DFT results

Crystal	Space group	Case	Theory	Remark	Hf 4f binding energy minus that of hafnium substituting for zirconium in charge state 0 [eV]
monoclinic ZrO$_{2}$	P2$_{1}$/c, no. 14	zirconium-site niobium next to zirconium-site hafnium, charge +1, atom: Hf with 7 O at 2.05 to 2.24 Å, part of the defect	PBEsol ΔSCF on r²SCAN geometries	such values missed their lab check, which had only other elements; the frozen core may make Hf's shifts 10 to 20% too large	0.13